Computed values

KSi2N3 in Cmc21 was studied in r2SCAN+rVV10, where its net magnetic moment equals 0.00 μB per atom. orthorhombic LiAgS in Cmme was studied in PBEsol, where its net magnetic moment equals 0.00 μB per atom. Within r2SCAN, rhombohedral NiF3 in R-3c is found to have a net magnetic moment of 0.25 μB per atom. rhombohedral PbMgF6 in R-3 was studied in r2SCAN+rVV10, where its net magnetic moment equals 0.00 μB per atom. Within r2SCAN, rhombohedral Na3Pt10Si5 in R32 is found to have a net magnetic moment of 0.00 μB per atom. Within PBE, cubic Zr3Pd in Pm-3n is found to have a net magnetic moment of 0.00 μB per atom. monoclinic YScPt2 in P2_1/m was studied in r2SCAN, where its net magnetic moment equals 0.00 μB per atom. Within r2SCAN, orthorhombic TiIrAl in Pnma is found to have a net magnetic moment of 0.00 μB per atom. rhombohedral PI3 in R3m was studied in HSE06+D3, where its net magnetic moment equals 0.00 μB per atom. Within r2SCAN, tetragonal FeO(SO4) in P4/n is found to have a net magnetic moment of 0.00 μB per atom. monoclinic Na3Ni2AlO6 in C2 was studied in r2SCAN+U, where its net magnetic moment equals 0.00 μB per atom. orthorhombic KBaHgBi in Pbcm was studied in r2SCAN, where its net magnetic moment equals 0.00 μB per atom. Within r2SCAN, orthorhombic Sr2LuGaO5 in Ima2 is found to have a net magnetic moment of 0.00 μB per atom. orthorhombic Lu3B2C3 in Cmcm was studied in r2SCAN, where its net magnetic moment equals 0.00 μB per atom. CsSbF6 in R-3 was studied in r2SCAN+rVV10, where its net magnetic moment equals 0.00 μB per atom. orthorhombic Cs3Al4Rh2F21 in C222_1 was studied in r2SCAN+rVV10, where its net magnetic moment equals 0.00 μB per atom. trigonal Zr2SnS6 in P-3m1 was studied in r2SCAN+rVV10, where its net magnetic moment equals 0.00 μB per atom. Within HSE06, orthorhombic CsMgFeTe3 in Cmcm is found to have a net magnetic moment of 0.00 μB per atom. ZnGaAsTe in Cc was studied in r2SCAN+rVV10, where its net magnetic moment equals 0.00 μB per atom. Within r2SCAN+U, CoFeF6 in P-1 is found to have a net magnetic moment of 0.00 μB per atom. Within PBE, LiB4N4 in P-6m2 is found to have a net magnetic moment of 0.00 μB per atom. Mg2In2Se5 in C2 was studied in r2SCAN+rVV10, where its net magnetic moment equals 0.00 μB per atom. Within r2SCAN+U, orthorhombic Mn2TiRuO6 in Ibca is found to have a net magnetic moment of 0.80 μB per atom. δ-TaN in Fm-3m was studied in PBE, where its net magnetic moment equals 0.00 μB per atom. Within r2SCAN, rhombohedral BaSr2W2O9 in R-3m is found to have a net magnetic moment of 0.00 μB per atom. Within PBE, cubic AuBe in Pm-3m is found to have a net magnetic moment of 0.00 μB per atom. Within r2SCAN, tetragonal PdPtCuZn in P4/mmm is found to have a net magnetic moment of 0.00 μB per atom. orthorhombic LaMnO3 in Imma was studied in r2SCAN+U, where its net magnetic moment equals 0.80 μB per atom. Within r2SCAN+rVV10, tetragonal CsNi2As2 in I4/mmm is found to have a net magnetic moment of 0.00 μB per atom. Within r2SCAN, tetragonal Cr4MnGaSi2 in I4/mcm is found to have a net magnetic moment of 0.34 μB per atom. Within r2SCAN+rVV10, FeAlO3(OH) in C2/m is found to have a net magnetic moment of 0.00 μB per atom. Within r2SCAN+rVV10, double perovskite Ca2MnReO6 in P2_1/c is found to have a net magnetic moment of 0.00 μB per atom.